Computed values

We ran harmonic transition-state theory on RPBE//rev-vdW-DF2 on cleavage of hydrogen from surface-bound CHNH2, with CHNH and H both staying adsorbed, on NiAl(100) terminated by aluminum and found that its log10 of the forward rate constant in s⁻¹ (200 °C) is 5.3, its log10 of the forward rate constant in s⁻¹ (300 °C) is 6.7, its log10 of the forward rate constant in s⁻¹ (400 °C) is 7.7 and its log10 of the backward rate constant in s⁻¹ (300 °C, per site at unit coverages) is -2.1.
We ran PBEsol on rescaled r2SCAN geometries on phosphorus interstitial migration in platinum dialuminide (space group Fm-3m, #225) (at the energy minimum P displaces one Pt atom and sits on its lattice site) (remark: not checked against measurements; the lowest interstitial has a host atom off its site, which may take a high barrier to reach; in the undisturbed crystal it would dissolve less, bind to vacancies much more strongly and perhaps move faster; reaching this path from the most stable site may cost more) and found that its migration barrier for diffusion in three dimensions (without zero-point energy) is 2.13 eV and its migration barrier for diffusion in three dimensions (with zero-point energy from r2SCAN) is 2.12 eV.
When the O interstitial at SiO2/4H-SiC interfaces on the two polar faces (0.6 Å into the amorphous SiO2 from interface 2, the C face, (000-1), of 4H-SiC against SiO2, bonded to 1 C + 2 Si at charge +2, bonded to 2 Si at charge -2) is calculated with TASK (remark: one site in one model; shallow levels aren't counted), the stable charge with the Fermi level at the VBM of 4H-SiC is 0.00 e and the stable charge with the Fermi level at the CBM of 4H-SiC is -2 e.
When the reaction O-H* + BCl3 → O-BCl2* + HCl (first ligand exchange) on hydroxylated monoclinic-phase HfO2(-111) at 2.3 terminal OH, 2.3 bridging OH and 2.3 H2O per nm² (slab area 1.31 nm² per cell) is calculated with r2SCAN+rVV10 (remark: other bonds change too), the change in the cell's outward dipole (at the transition state, from the surface before the step) is -0.69 e Å.
We ran PBEsol ΔSCF on r2SCAN geometries on an Al atom (bonded to 5 O at 1.79 to 2.04 Å; 4.8 Å into the amorphous Al2O3 from the electrode's outer plane) in a stack of amorphous Al2O3 between Mo(110) electrodes (remark: atoms' shifts narrowly missed their lab check; one small model of the interface; the stack has a lower, rebuilt form; the oxide's binding energies are probably too high) and found that its core-level Al 2p binding energy (from the Fermi level, calibrated to one measured line) is 75.18 eV.
We ran r2SCAN on a Ga atom (bonded to 4 O; 3.05 Å from the defect) at an O vacancy holding two H (charge 0; as two H on metals; the missing O was bonded to 2 Ga; nearest metals Ga at 1.7 Å, Ga at 1.9 Å, Ga at 2.6 Å, In at 3.4 Å and In at 3.5 Å) in amorphous ternary oxide containing indium and gallium in a mole ratio of 1 to 2 (remark: such values missed their lab check; a learned potential made the glass; includes a lasting rearrangement of the glass) and found that its quadrupole coupling C_Q of ⁷¹Ga is 11.2 MHz and its field-gradient asymmetry η is 0.70.
We ran rev-vdW-DF2 on SiCl3 adsorbed on a silicon-terminated Mo3Si(110) slab precovered with 8.9 carbon atoms per nm² (cell cross-section 1.35 nm^2) (remark: the surface itself rearranges; an adsorbed state may be short-lived; may include a further rebuilding of the surface) and found that its net Bader charge on the adsorbate is -0.25 e, its work function change on adsorption is 0.27 eV and its highest harmonic wavenumber of the adsorbate is 544 cm-1.
We ran r2SCAN on a single interstitial Re atom in a-Ru46W28N26 (optimized from starting points in the largest free-volume pockets, avg. over sites) (remark: this method missed its lab check; a learned potential made the glass; single hops understate the barrier to diffusion) and found that its barrier of the easiest single hop is 1.57 eV.
When Co on a Si site at the Σ5 (210)[001] symmetric tilt grain boundary of CaF2-type NiSi2 (solute concentration at the boundary of 1 atom/1.30 nm²) is calculated with PBEsol (remark: not checked against measurements), the segregation energy from a substitutional site in bulk NiSi2 (negative if bound) (most stable site) is -0.47 eV.
We ran PBEsol on HSE06 geometries on hafnium incorporated on the yttrium sublattice next to hafnium incorporated on the yttrium sublattice in cubic yttrium(III) oxide (charge -1, spin 1/2, on the Y site with 6 O at a mean 2.28 Å and the Y site with 6 O at a mean 2.28 Å, about C1 symmetry, nucleus: Y with 6 O at 2.22 to 2.40 Å, 3.8 Å from the atom with the most spin) (remark: hardly checked against measurements for such a metal; the orbital term is left out, and may be large; the isotropic part lacks core polarization) and found that its isotropic ⁸⁹Y hyperfine coupling a is -27.7 MHz and its axial ⁸⁹Y hyperfine coupling b (A∥ = a + 2b) is -2.85 MHz.
When tantalum diffusion along the CSL heterointerface of Cu(111) and β-phase Si3N4(0001) (9:1 coincidence cell, rotation angle 0°, Si3N4 strained by -0.3% and -0.3%) is calculated with PBEsol (remark: the same calculation in r2SCAN missed its lab check; an idealized interface), the activation energy including any defect formation (along [-101]) is 1.38 eV, the activation energy including any defect formation (along [1-21]) is 1.38 eV, the activation energy in the easiest direction minus the bulk's is -0.59 eV and the activation energy in the easiest direction minus the bulk's, plus the segregation energy is -1.16 eV.
When molybdenum incorporated on the aluminum sublattice in 2H-aluminum nitride (charge 0, spin 1/2, about Cs symmetry, nucleus: Al with 4 N at 1.87 to 1.91 Å, 3.3 Å from the atom with the most spin, mean of 2 alike) is calculated with DD-PBE0 on HSE06 geometries (remark: the ground state is unsure), the net spin on the atom (in its Voronoi cell) is 0.003 electrons.
When the transition state in the aqueous cleavage of the Ta-O bond of TaO(OH)2-OTaO(OH)2 (a cluster model of Ta2O5) by acid hydrolysis with H3O⁺ (4 further explicit waters, etchant at 1 mol/L, hydrolysis; at this point: Ta-O breaks) is calculated with B3LYP-D4/C-PCM, the magnitude of the imaginary frequency is 127 cm-1.
We ran RPBE//r2SCAN+rVV10 on the etch step (*O)SiF3 + HF(g) → *OH + SiF4(g) (HF breaking the last Si-O back bond; once the site has reacted with 2 HF) on α-cristobalite SiO2(101) with a surface NH2 density of 4.9 nm⁻² (supercell cross-section 1.63 nm²) (remark: r2SCAN+rVV10 missed its lab check on barriers; the surface is metastable, as it has a lower form) and found that its activation barrier (from the adsorbed state) is 1.41 eV, its transition-state energy (relative to the separated reactants) is 0.96 eV and its reverse barrier (from the adsorbed products) is 1.02 eV.
We ran r2SCAN+rVV10 on an unsupported (0001) nanosheet of 6 cation layers taken from the wurtzite polymorph of ZnO (P6_3mc) (2×2 slab, Cl⁻ on the positive side and H⁺ on the negative side, each at a coverage of 3 per 36 Å²) (remark: not checked against measurements; unsure, as the film's gap is nearly or fully closed in r2SCAN+rVV10; includes the effect of the field from its faces' net charge) and found that its excess energy per surface area (mean of both faces, relative to the crystal and free HCl at 0 K) is 0.468 J/m² and its energy relative to the bulk wurtzite (P63mc) phase and free HCl at 0 K is 88.1 meV per cation.
We ran r2SCAN+rVV10 on an O atom (bonded to Mo, and to Ga of the surface) of intact adsorbed MoO2Cl2 on bare (010) face of beta-Ga2O3 (adsorbate coverage of 0.73 per nm²) (remark: the surface is metastable, as it has a lower form; at best metastable, as a reacted form is lower) and found that its bond length O-Mo is 1.76 Å, its bond length O-Ga (to the surface) is 1.89 Å and its height above the adsorbate-free surface's top heavy atom is 1.3 Å.
We ran ωB97X-D3(BJ) on the gas-phase abstraction by OH from Ir(N,N'-dimethylacetamidinate)(CO)2, giving Ir(CH3NC(CH3)NCH2)(CO)2 + H2O (Me-amd: N,N'-dimethylacetamidinate) and found that its Hirshfeld charge on the Ir in the first product is 0.03 e, its O-H distance (new bond in the second product) is 0.96 Å, its O-H Mayer bond order (new bond in the second product) is 1.00 and its Hirshfeld charge on the O in the second product is -0.33 e.
When Al(CH3)3Cl* + Cu* ⟶ Al(CH3)2Cl* + Cu(CH3)* on the mixed Al-Cu termination of the θ phase of CuAl2, (101) face is calculated with harmonic transition-state theory on rev-vdW-DF2 (remark: this method missed its lab check on barriers; the barrier may be too low, as DFT didn't follow the whole path; a lower minimum lies just before the saddle), the log10 of the forward rate constant in s⁻¹ (200 °C, per site at unit coverages) is 8.2, the log10 of the forward rate constant in s⁻¹ (300 °C, per site at unit coverages) is 8.9 and the log10 of the forward rate constant in s⁻¹ (400 °C, per site at unit coverages) is 9.5.
When an N vacancy near the interface of Al2SiO5 on GaN(0001) (4.1 Å into the GaN from interface 1, the Ga face, (0001), of GaN against Al2SiO5, at a site bonded to 4 Ga) is calculated with HSE06 (remark: one site in one model; shallow levels aren't counted), the stable charge with the Fermi level at the VBM of GaN is 3 e and the stable charge with the Fermi level at the CBM of GaN is -1 e.
When decohesion at a (100) layer of gallium atoms substituting for molybdenum in molybdenum (space group Im-3m, #229) (gallium sheet concentration 2.52/nm², equivalent to 1 in every 4 primitive planar cells, neutral supercell, split at an interlayer distance of 1.58 Å) is calculated with RPBE on rescaled r2SCAN geometries (remark: not checked against measurements; may be of another magnetic state), the relaxed work of separation (both faces together) is 5.25 J/m².
When P on Si's site in ZrSiO4 (space group I41/amd) (net spin 1 μB at charge -2 and 0 μB at charge -3, in a metastable form at charge -3) is calculated with HSE06 (remark: one charge is never the lowest (negative U); such barriers missed their lab check, and real ones can be far lower), the classical capture barrier from the configuration-coordinate curves (electron capture at charge -2) is 0.18 eV and the Marcus capture barrier (electron capture at charge -2) is 0.16 eV.
When a Si dangling bond with three N back-bonds plus an added S atom near the interface between Si3N4 and the polar faces of GaN (interface 2 between GaN (N face, (000-1)) and amorphous Si3N4, 1.0 Å into the Si3N4) is calculated with HSE06 (remark: one site in one model; the site was built around H, so may be tight; a lower structure may be missing; the passivant also bonds to other atoms; its rebonding leaves an atom further out short of a bond; not checked against measurements), the binding energy (positive if bound) relative to a free S atom (charge +1 before and after) is 2.51 eV, the binding energy (positive if bound) relative to a free S atom (Fermi level at the VBM of GaN) is 2.51 eV and the binding energy (positive if bound) relative to a free S atom (Fermi level at mid-gap of GaN) is 2.51 eV.
When one Se atom on free-standing graphene with a single C vacancy whose 3 rim atoms are replaced by N (atom at the site where it lands) is calculated with r2SCAN+rVV10, the harmonic wavenumber of the guest with the sheet held still (highest mode) is 242 cm-1 and the harmonic wavenumber of the guest with the sheet held still (2nd highest mode) is 133 cm-1.
We ran harmonic transition-state theory on RPBE//rev-vdW-DF2 on the reaction Ti(CH3)2Cp2* → Ti(CH3)Cp2* + CH3* on Si-terminated C54-TiSi2(111) precovered with 17.6 Ti per nm² (1.82 nm² cell) (remark: the program warned about an electronic state; a lower path, on which other bonds change too, may exist; only an estimate, as no saddle converged; may be too fast, as any rise to the separated fragments isn't counted) and found that its log10 of the reaction probability per collision from the gas (300 °C) is 0.0.